Calculated properties

With DFT (PBEsol), we obtain for HfVRe (space group Imma) (+1% uniaxial strain along [100]) a cell parameter a of 5.211 Å, a cell parameter along the b axis of 5.178 Å, a lattice constant c of 7.266 Å, a density ρ of 14.08 g/cm³, an average nearest-neighbor distance of 2.726 Å and a distance from vanadium to the closest atom in its first coordination shell of 2.583 Å.